According to DFT (r2SCAN), PdAu2Sn4 (C2/m) has a second-order elastic constant C46 of 19.8 GPa.
At the r²SCAN+rVV10 level, triclinic C13H9NO4 (P-1) shows a second-order elastic constant C45 of 4.8 GPa, a second-order elastic constant C46 of -0.5 GPa and a second-order elastic constant C56 of -0.5 GPa.
According to DFT (r2SCAN), monoclinic CrAu2 (C2/m) has a second-order elastic constant C46 of -8.6 GPa.
According to r²SCAN+U, triclinic V2Si2O7 (P-1) has a second-order elastic constant C44 of 75.2 GPa, a second-order elastic constant C55 of 96.3 GPa, a second-order elastic constant C66 of 102 GPa, a second-order elastic constant C14 of 1.4 GPa, a second-order elastic constant C15 of -3.3 GPa and a second-order elastic constant C16 of 0.5 GPa.
At the r²SCAN+rVV10 level, monoclinic HS2IO8 (P21/c) shows a second-order elastic constant C44 of 9.2 GPa, a second-order elastic constant C55 of 9.5 GPa, a second-order elastic constant C66 of 17.6 GPa, a second-order elastic constant C15 of -6.1 GPa, a second-order elastic constant C25 of 1.0 GPa and a second-order elastic constant C35 of 2.8 GPa.
According to DFT (r2SCAN), monoclinic Ca2Pd2Ga (C2/c) has a second-order elastic constant C46 of 5.5 GPa.
According to r²SCAN+U, monoclinic Cs6Cr2O7 (P21/c) has a second-order elastic constant C44 of 17.1 GPa, a second-order elastic constant C55 of 11.7 GPa, a second-order elastic constant C66 of 14.7 GPa, a second-order elastic constant C15 of 3.7 GPa, a second-order elastic constant C25 of 0.0 GPa and a second-order elastic constant C35 of -1.6 GPa.
At the DFT (r2SCAN) level, monoclinic Cu2V2O7 (C2/c) shows a second-order elastic constant C44 of 51.4 GPa, a second-order elastic constant C55 of 32.4 GPa, a second-order elastic constant C66 of 13.7 GPa, a second-order elastic constant C15 of -29.9 GPa, a second-order elastic constant C25 of -31.8 GPa and a second-order elastic constant C35 of -68.4 GPa.
At the DFT (r2SCAN) level, cubic TiNi2Zn3 (Fd-3m) shows a second-order elastic constant C11 of 186 GPa, a second-order elastic constant C12 of 98.8 GPa and a second-order elastic constant C44 of 48.9 GPa.
At the DFT (r2SCAN) level, Ba8Ge2Si (C2/m) shows a second-order elastic constant C44 of 11.7 GPa, a second-order elastic constant C55 of 7.6 GPa, a second-order elastic constant C66 of 13.4 GPa, a second-order elastic constant C15 of -3.3 GPa, a second-order elastic constant C25 of -3.1 GPa and a second-order elastic constant C35 of -1.3 GPa.
At the DFT (r2SCAN) level, tetragonal Ba2ZnF6 (I4/mmm) shows a second-order elastic constant C11 of 128 GPa, a second-order elastic constant C12 of 33.7 GPa, a second-order elastic constant C13 of 52.1 GPa, a second-order elastic constant C33 of 81.4 GPa, a second-order elastic constant C44 of 33.9 GPa and a second-order elastic constant C66 of 25.5 GPa.
At the r²SCAN+rVV10 level, orthorhombic La4P3F (Cmmm) shows a second-order elastic constant C11 of 115 GPa, a second-order elastic constant C12 of 25.6 GPa, a second-order elastic constant C13 of 59.3 GPa, a second-order elastic constant C22 of 164 GPa, a second-order elastic constant C23 of 31.1 GPa and a second-order elastic constant C33 of 127 GPa.